Simulation summary

monoclinic YSc5N6 (space group #12) was studied in DFT (r2SCAN), where its net magnetization equals 0.00 μB/atom.
Within r2SCANh, tetragonal Sr5Au2O8 (space group #139) is found to have a net magnetization of 0.00 μB/atom.
trigonal Ca7Ag16BiSe16 (space group #164) was studied in r2SCANh, where its net magnetization equals 0.00 μB/atom.
Within DFT (r2SCAN), Au7Zn (space group Fm-3m) is found to have a net magnetization of 0.00 μB/atom.